[r²SCAN+rVV10] BeSnP2 [I-42d]: mass density = 4.00 g/cc, formation energy ΔEcp relative to the most competing phases = 0 meV/atom, cohesive energy = 3.91 eV per atom
[DFT (r2SCAN)] La₂PS [R3̄m]: mass density = 5.29 g/cc, cohesive energy = 5.71 eV per atom, N(EF) = 0.335 per eV per atom
[hybrid DFT (HSE06)] Ag₂₃Hg(AsO₄)₇(SO₄) [P1]: mass density = 6.48 g/cc, formation energy ΔEcp relative to the most competing phases = 19 meV/atom
[DFT (r2SCAN)] KNaLa₂TiVO₈ [P4mm]: mass density = 4.96 g/cc, formation energy ΔEcp relative to the most competing phases = 34 meV/atom, cohesive energy = 6.09 eV per atom
[DFT (r2SCAN)] Sr16AuTi6TaO32 [P4/mmm]: mass density = 5.50 g/cc, formation energy ΔEcp relative to the most competing phases = 45 meV/atom, cohesive energy = 5.98 eV per atom, N(EF) = 0.06 per eV per atom
[r²SCAN+rVV10] CaPtBi [F4̄3m]: mass density = 9.73 g/cc, formation energy ΔEcp relative to the most competing phases = 47 meV/atom, cohesive energy = 4.44 eV per atom, N(EF) = 0.63 per eV per atom
[DFT (r2SCAN)] BaNi₈Al₁₀ [P4/mmm]: mass density = 5.14 g/cc, formation energy ΔEcp relative to the most competing phases = 96 meV/atom, cohesive energy = 4.48 eV per atom, N(EF) = 0.48 per eV per atom
[r²SCAN+U] Co6O12H5 [P-1]: mass density = 4.97 g/cc, formation energy ΔEcp relative to the most competing phases = 36 meV/atom
[DFT (r2SCAN)] lead(IV) oxide [P2₁/c]: mass density = 9.58 g/cc, formation energy ΔEcp relative to the most competing phases = -41 meV/atom, cohesive energy = 3.79 eV per atom, N(EF) = 0.02 per eV per atom [experiment: PbO2 (P42/mnm): density = 9.37 g/cm³ (298 K), cohesive energy = 3.34 eV per atom (heats of formation)]
[DFT (r2SCAN)] LuGe₂ [Cmcm]: mass density = 8.88 g/cc, formation energy ΔEcp relative to the most competing phases = 8 meV/atom, cohesive energy = 4.62 eV per atom, N(EF) = 0.38 per eV per atom
[DFT (r2SCAN)] NiBe [Pm-3m], no spin: mass density = 6.48 g/cc, cohesive energy = 4.69 eV per atom, N(EF) = 0.535 per eV per atom [experiment: NiBe (Pm-3m): density = 6.252 g/cm³ (X-ray density)]
[DFT (r2SCAN)] TaMo5HTe6I2 [P31]: mass density = 7.21 g/cc, formation energy ΔEcp relative to the most competing phases = 33 meV/atom, cohesive energy = 3.97 eV per atom
[DFT-PBEsol] Mg₈OsAu₈Sn₁₀ [I4̄m2]: mass density = 8.73 g/cc, N(EF) = 0.42 per eV per atom
[DFT (r2SCAN)] Ba₂Sc₈Mg₇Zr₁₆C₁₉ [P3̄m1]: mass density = 4.50 g/cc, formation energy ΔEcp relative to the most competing phases = 4 meV/atom, cohesive energy = 6.20 eV per atom, N(EF) = 0.33 per eV per atom
[DFT (r2SCAN)] AlSiP [R3m]: mass density = 2.33 g/cc, formation energy ΔEcp relative to the most competing phases = 61 meV/atom, cohesive energy = 4.33 eV per atom
[DFT (r2SCAN)] Li₃Ca₃Nd₃Mg₁₇Zn₃ [R3m]: mass density = 2.81 g/cc, formation energy ΔEcp relative to the most competing phases = 47 meV/atom, N(EF) = 0.54 per eV per atom
[DFT (r2SCAN)] Fe9Sn7 [R-3m]: mass density = 8.04 g/cc, formation energy ΔEcp relative to the most competing phases = 74 meV/atom, cohesive energy = 3.96 eV per atom, N(EF) = 0.48 per eV per atom
[r²SCAN+rVV10] Nb2CSeS [P321]: mass density = 5.98 g/cc, formation energy ΔEcp relative to the most competing phases = 30 meV/atom, cohesive energy = 6.39 eV per atom, N(EF) = 0.21 per eV per atom
[r²SCAN+rVV10] CsScO2 [R-3m]: mass density = 5.46 g/cc, formation energy ΔEcp relative to the most competing phases = 80 meV/atom, cohesive energy = 5.56 eV per atom
[DFT (r2SCAN)] Mn₂RuAg [P4/mmm]: mass density = 8.89 g/cc, formation energy ΔEcp relative to the most competing phases = 33 meV/atom, cohesive energy = 3.98 eV per atom, N(EF) = 0.59 per eV per atom
[HSEsol] Ag₁₆In₁₆TeSe₁₆S₁₅ [P2]: mass density = 5.49 g/cc, formation energy ΔEcp relative to the most competing phases = 5 meV/atom
[r²SCAN+rVV10] In₂AlN₃ [Cmc2₁]: mass density = 6.12 g/cc, formation energy ΔEcp relative to the most competing phases = 8 meV/atom, cohesive energy = 4.56 eV per atom
[DFT (r2SCAN)] GeSi7 [I-42m]: mass density = 2.73 g/cc, formation energy ΔEcp relative to the most competing phases = 3 meV/atom, cohesive energy = 4.57 eV per atom
[DFT (r2SCAN)] NiPdGe [P6̄2m]: mass density = 9.84 g/cc, formation energy ΔEcp relative to the most competing phases = 42 meV/atom, cohesive energy = 4.61 eV per atom, N(EF) = 0.26 per eV per atom [experiment: NiPdGe (PbFCl type, P4/nmm): density = 9.74 g/cm³ (X-ray density, X-ray diffraction)]
[DFT (r2SCAN)] ScCo₂Al [Fm3̄m]: mass density = 5.99 g/cc, formation energy ΔEcp relative to the most competing phases = 4 meV/atom, cohesive energy = 4.69 eV per atom, N(EF) = 0.31 per eV per atom
[r²SCAN+rVV10] Y₂Al₂Si₂As [R3̄m]: mass density = 4.06 g/cc, formation energy ΔEcp relative to the most competing phases = -6 meV/atom, cohesive energy = 4.95 eV per atom, N(EF) = 0.22 per eV per atom
[r²SCAN+rVV10] Ag₂Ga₂TeSe₃ [C2]: mass density = 5.79 g/cc, formation energy ΔEcp relative to the most competing phases = 12 meV/atom, cohesive energy = 3.33 eV per atom
[DFT (r2SCAN)] BiAsO4 [I41/a]: mass density = 7.60 g/cc, formation energy ΔEcp relative to the most competing phases = -136 meV/atom, cohesive energy = 4.14 eV per atom [experiment: density = 7.64 g/cm³ (tetrarooseveltite, scheelite type, from X-ray cell)]
[DFT (r2SCAN)] CaAl₃C₂N [P6₃/mmc]: mass density = 3.12 g/cc, formation energy ΔEcp relative to the most competing phases = 90 meV/atom, cohesive energy = 5.33 eV per atom
[DFT (r2SCAN)] Sn₃Ge(HPO₃)₄ [P1]: mass density = 3.21 g/cc, formation energy ΔEcp relative to the most competing phases = 36 meV/atom, cohesive energy = 4.54 eV per atom
[r²SCANh] Ag₄₈HgS₂₃ [Amm2]: mass density = 6.78 g/cc, formation energy ΔEcp relative to the most competing phases = 22 meV/atom
[DFT (r2SCAN)] Ti₁₀Si₃B₁₇ [P3̄m1]: mass density = 4.29 g/cc, formation energy ΔEcp relative to the most competing phases = 68 meV/atom, cohesive energy = 6.50 eV per atom, N(EF) = 0.16 per eV per atom